Q: What does r²SCAN + harmonic transition-state theory give for near-interfacial V_O in an amorphous Al2O3/In3GaZn2O8 bilayer, both layers amorphous (1.3 Å into the amorphous In3GaZn2O8 from interface 1, total charge 0, reaction: the O vacancy + H2 → 2 H on its cations) (remark: one path at one site in one model; only H's modes are counted, with one too many at the saddle; no tunnelling; not checked against measurements)?
A: The H/D KIE for the forward step at 125 °C is 2.3, the H/D KIE for the forward step at 400 °C is 1.8, the kH/kD for the reverse reaction at 125 °C is 1.4 and the kH/kD for the reverse reaction at 400 °C is 1.1.

Task: estimate the r²SCAN + harmonic transition-state theory result for a normal Si-Si bond near the interface between SiO2 and Si0.75Ge0.25(001) strained to the Si lattice constant (1.6 Å into the Si0.75Ge0.25 from interface 1, total charge 0, reaction: Si-Si + HCl → Si-Cl + H-Si) (remark: one path at one site in one model; more than one step, with one saddle converged; only H's modes are counted; no tunnelling; not checked against measurements).
Answer: H/D KIE for the forward step at 125 °C 2.7, H/D KIE for the forward step at 400 °C 2.0, kH/kD for the reverse reaction at 125 °C 2.4 and kH/kD for the reverse reaction at 400 °C 1.8

Q: What does r²SCAN + harmonic transition-state theory give for an N vacancy near the interface of SiO2 on the polar faces of GaN (5.9 Å into the GaN from interface 2, the N face, (000-1), of GaN against SiO2, total charge +2, reaction: H in the N vacancy → the vacancy + H on a nearby anion) (remark: one path at one site in one model; only H's modes are counted; no tunnelling; not checked against measurements)?
A: The H/D KIE for the forward step at 125 °C is 1.1, the H/D KIE for the forward step at 400 °C is 1.3, the kH/kD for the reverse reaction at 125 °C is 4.0 and the kH/kD for the reverse reaction at 400 °C is 2.4.

Task: estimate the r²SCAN + harmonic transition-state theory result for near-interfacial V_O in an amorphous HfO2/InGa3Zn2O8 bilayer, both layers amorphous (2.0 Å into the amorphous HfO2 from interface 1, total charge +2, reaction: H in the O vacancy + H on a nearby anion → the vacancy + H2) (remark: one path at one site in one model; only H's modes are counted; no tunnelling; not checked against measurements).
Answer: H/D KIE for the forward step at 125 °C 3.1, H/D KIE for the forward step at 400 °C 2.1, kH/kD for the reverse reaction at 125 °C 3.0 and kH/kD for the reverse reaction at 400 °C 2.3

Task: estimate the r²SCAN + harmonic transition-state theory result for a Si dangling bond (backed by three C) near the interface of SiO2 on 4H-SiC(1-100) (0.3 Å into the 4H-SiC from interface 2, total charge 0, reaction: Si• + H2 → Si-H + H) (remark: one path at one site in one model; a doubtful saddle; no saddle lies above both ends; only H's modes are counted; no tunnelling; the same calculation in HSE06 missed its lab check).
Answer: H/D KIE for the forward step at 125 °C 2.6 and H/D KIE for the forward step at 400 °C 1.8

Q: What does r²SCAN + harmonic transition-state theory give for O vacancy close to the Ge(001)/GeO2 interface (5.1 Å into the amorphous GeO2 from interface 2, total charge 0, reaction: Ge-Ge + H2 → Ge-H + H-Ge) (remark: one path at one site in one model; may include a change elsewhere in the stack; only H's modes are counted; no tunnelling; not checked against measurements)?
A: The H/D KIE for the forward step at 125 °C is 1.5, the H/D KIE for the forward step at 400 °C is 1.6, the kH/kD for the reverse reaction at 125 °C is 1.6 and the kH/kD for the reverse reaction at 400 °C is 1.4.

Q: What does r²SCAN + harmonic transition-state theory give for O vacancy close to the Si(001)/Al2O3 interface (0.2 Å into the amorphous Al2O3 from interface 1, the upper (001) face of Si against Al2O3, total charge +1, reaction: H in the O vacancy → the vacancy + H on a nearby anion) (remark: one path at one site in one model; more than one step, with one saddle converged; only H's modes are counted; no tunnelling; not checked against measurements)?
A: The H/D KIE for the forward step at 125 °C is 2.4, the H/D KIE for the forward step at 400 °C is 1.8, the kH/kD for the reverse reaction at 125 °C is 5.9 and the kH/kD for the reverse reaction at 400 °C is 2.9.

Q: What does r²SCAN + harmonic transition-state theory give for an O vacancy near the interface of SiO2 on the polar faces of Al0.25Ga0.75N (1.0 Å into the amorphous SiO2 from interface 1, the metal face, (0001), of Al0.25Ga0.75N against SiO2, total charge 0, reaction: the O vacancy + H2 → 2 H on its cations) (remark: one path at one site in one model; the reactants have a lower arrangement; only H's modes are counted; no tunnelling; not checked against measurements)?
A: The H/D KIE for the forward step at 125 °C is 2.4 and the H/D KIE for the forward step at 400 °C is 2.1.